Computed values

optB88-vdW//r²SCAN+rVV10 gives the reaction OH* + CF3C2H4SH → C3H4F3S* + H2O on methyl-terminated amorphous SiO2 with residual OH (2.8 Si-CH3 and 1.4 OH per nm²), a model of SiOCH (slab cell with a surface area of 1.45 nm²) (remark: r2SCAN+rVV10 missed its lab check on barriers; one patch of a glass that a learned potential made; the slab may have a lower form) an activation energy Ea referenced to the adsorbed state of 1.76 eV and an energy of the transition state with respect to the separated reactants of 0.85 eV. rev-vdW-DF2//r²SCAN+rVV10 gives the reaction H(g) + Br* → HBr(g) (abstraction by a radical) at a surface Si atom on Br-covered Si(001)-2×1 (2.36 nm² cell) (remark: r2SCAN+rVV10 missed its lab check on barriers) an Ea (relative to the adsorbed state) of 0.00 eV, an ETS − E(separated reactants) of -0.08 eV, a reverse activation energy from the adsorbed products of 0.69 eV and an overall activation energy, largest rise from any state to a later one, with desorption included of 0.28 eV.